{"formula": "NaTlN", "sg": "C2/m", "xc": "r2SCAN", "Vzz at the N nucleus [×10²¹ V/m²]": -4.93, "asymmetry parameter of the electric field gradient at N": 0.05, "magnitude of CQ(N) [MHz]": 2.44, "N NQR frequency ν_NQR (highest line) [MHz]": 1.86}
{"formula": "Nb5SnB2", "sg": "I4/mcm", "xc": "r2SCAN", "B 2p orbital occupancy per atom": 2.5, "centre of gravity of the occupied B 2p states with respect to the Fermi energy [eV]": -3.10}
{"formula": "rhombohedral Cs4MnSb2Br12", "sg": "#166", "xc": "HSE06", "computed electronic band gap Eg with SOC included [eV]": 2.60}
{"formula": "K4Ba2SnP4", "sg": "Cc", "xc": "r2SCAN+rVV10 shifted to the HSE06 gap", "n(589 nm) at 7° from the a axis": 2.82, "RI at 589 nm (close to the ab-plane normal)": 2.91, "n (E ∥ b, λ = 589 nm)": 2.93}
{"formula": "trigonal RbTlNpF6", "sg": "#163", "xc": "r2SCAN+U", "m(Np) [μB]": 2.58}
{"formula": "trigonal NiCoPuO6", "sg": "#163", "xc": "r2SCAN+U", "net spin moment [μ_B/atom]": 0.3}
{"formula": "orthorhombic YSc2Ag2", "sg": "#63", "xc": "r2SCAN", "width of the hyperbolic region [eV]": 0.00, "average interband ε₂ between 800 and 2500 nm": 31}
{"formula": "Sc4Co4Ge7", "sg": "I4/mmm", "xc": "r2SCAN", "average Bader charge of Sc [e]": 1.49, "average Bader charge of Co [e]": -0.25, "average Bader charge of Ge [e]": -0.71}
{"formula": "TiPd8", "sg": "I4/mmm", "xc": "r2SCAN", "bulk resistivity times mean free path along the axis where the product is largest [×10⁻¹⁶ Ω m²]": 9.91}
{"formula": "tetragonal Hf2Ru5GaSi2", "sg": "#127", "xc": "r2SCAN", "shortest Ru–Si distance [Å]": 2.33, "shortest Ru–Ga distance [Å]": 2.63, "shortest Hf–Si distance [Å]": 2.71}
{"formula": "monoclinic La2W2Si2C", "sg": "#12", "xc": "r2SCAN", "Vzz at the La nucleus [×10²¹ V/m²]": 1.69, "asymmetry parameter of the electric field gradient at La": 0.67, "magnitude of CQ(La) [MHz]": 8.42, "La NQR frequency ν_NQR (highest line) [MHz]": 1.72, "Vzz at the W nucleus [×10²¹ V/m²]": -22.8, "asymmetry parameter of the electric field gradient at W": 0.49}
{"formula": "orthorhombic LiMgGa2Br5", "sg": "#36", "xc": "r2SCAN+rVV10", "E_hull [meV/atom]": 101, "cohesive energy [eV per atom]": 3.03, "density [g/cm³]": 3.94}
{"formula": "Ca4CoSn8", "sg": "Pmm2", "xc": "r2SCAN", "interband imaginary permittivity ε″ at 3 eV": 11, "interband imaginary permittivity ε″ at 5 eV": 5.6}
{"formula": "NpPd3", "sg": "Pm-3m", "xc": "r2SCAN", "Np 6d orbital occupancy per atom": 2.5, "centre of gravity of the occupied Np 6d states with respect to the Fermi energy [eV]": -3.52, "Np 5f orbital occupancy per atom": 4.0, "centre of gravity of the occupied Np 5f states with respect to the Fermi energy [eV]": -1.58, "Pd 4d orbital occupancy per atom": 9.2, "centre of gravity of the occupied Pd 4d states with respect to the Fermi energy [eV]": -3.38}
{"formula": "triclinic C10H16O4", "sg": "#2", "xc": "HSE06", "computed direct gap Eg^dir [eV]": 7.27, "computed electronic band gap Eg with SOC included [eV]": 7.09}
{"formula": "monoclinic KAgPaSe4", "sg": "#11", "xc": "r2SCAN+rVV10", "Vzz at the K nucleus [×10²¹ V/m²]": 1.24, "asymmetry parameter of the electric field gradient at K": 0.56, "magnitude of CQ(K) [MHz]": 1.80, "K NQR frequency ν_NQR (highest line) [MHz]": 0.946, "Vzz at the Ag nucleus [×10²¹ V/m²]": -9.59, "asymmetry parameter of the electric field gradient at Ag": 0.35}
{"formula": "monoclinic Ag2CoCr2S6", "sg": "#12", "xc": "r2SCAN", "N_4d(EF) of Ag in states/(eV·Ag atom)": 0.007, "N_3d(EF) of Co in states/(eV·Co atom)": 0.027, "N_3d(EF) of Cr in states/(eV·Cr atom)": 0.10, "N_3p(EF) of S in states/(eV·S atom)": 0.076}
{"formula": "Hf2RhPt", "sg": "Cmcm", "xc": "r2SCAN", "computed electronic band gap Eg with SOC included [eV]": 0.00}
{"formula": "VBr2·2H2O", "sg": "C2/m", "xc": "HSE06", "computed direct gap Eg^dir [eV]": 3.97}
{"formula": "RbMnPuS3", "sg": "Cmcm", "xc": "r2SCAN+rVV10", "me* along c [m_0]": 0.53, "me* along a [m_0]": 1.8, "effective mass of electrons along the crystallographic b axis [m_0]": 20}
{"formula": "trigonal Zr3IBr7", "sg": "#156", "xc": "r2SCAN+rVV10", "effective DOS Nv (T = 300 K) [cm^-3]": 5e+20, "VB1–VB2 splitting in the spin channel of the VBM [eV]": 1.93, "splitting between the highest spin-up and highest spin-down valence states [eV]": 0.10}
{"formula": "rhombohedral HfNbCN", "sg": "#160", "xc": "r2SCAN", "σ_abs/V for a small spherical nanoparticle in water at λ = 400–700 nm [μm²/μm³]": 30, "σ_abs/V for a small spherical nanoparticle in water at λ = 700–1350 nm [μm²/μm³]": 4.1}
{"formula": "tetragonal YZr2Ni9", "sg": "#123", "xc": "r2SCAN", "bulk resistivity times mean free path along the axis where the product is largest [×10⁻¹⁶ Ω m²]": 33.1}
{"formula": "rhombohedral Na3GaF6", "sg": "#148", "xc": "r2SCAN shifted to the HSE06 gap", "static index of refraction (electronic only)": 1.36, "electronic dielectric constant": 1.85, "refractive index at a wavelength of 589 nm": 1.37, "Δn(λ → ∞)": 0.003, "double refraction for 589 nm light": 0.003, "Abbe no.": 100}
{"formula": "monoclinic CsBiMgTe3", "sg": "#11", "xc": "r2SCAN+rVV10", "shortest Mg–Te distance [Å]": 2.78, "shortest Bi–Te distance [Å]": 2.96, "shortest Cs–Te distance [Å]": 3.84}
{"formula": "orthorhombic CeRhSb", "sg": "#62", "xc": "r2SCAN", "d ln M/d ln V": 1.38, "bulk modulus (K) [GPa]": 96.9}
{"formula": "hexagonal Y3RuIn3Ge2", "sg": "#189", "xc": "r2SCAN", "bulk resistivity times mean free path along the axis where the product is largest [×10⁻¹⁶ Ω m²]": 61.3}
{"formula": "In(OH)3", "sg": "R-3", "xc": "r2SCAN", "mh (∥ ab) [m_0]": 2.5, "hole eff. mass (c direction) [m_0]": 2.5}
{"formula": "cubic Sr12MgZn6", "sg": "#204", "xc": "r2SCAN", "G [GPa]": 10.3, "tensile modulus [GPa]": 25.9, "Poisson ratio (ν)": 0.26, "density [g/cm³]": 3.32, "bulk modulus (K) [GPa]": 17.7, "AU": 0.00}
{"formula": "V", "sg": "P63/mmc", "xc": "r2SCAN", "N_3d(EF) of V in states/(eV·V atom)": 0.50}
{"formula": "Ti4ZnC3", "sg": "P63/mmc", "xc": "r2SCAN", "bare intraband plasma frequency ħω_p [eV]": 3.24, "lowest unscreened intraband plasma energy over electric-field directions [eV]": 1.70, "lowest plasmon excitation energy [eV]": 12.40, "total solar absorptance of an opaque surface [%]": 47, "luminous transmittance of a 10 nm thick film [%]": 28, "width of the hyperbolic region [eV]": 0.00}
{"formula": "rhombohedral Mg4Rh2AgAu", "sg": "#166", "xc": "r2SCAN", "Re(ε) at 633 nm": -8.7, "imaginary part of the relative permittivity at 633 nm": 11}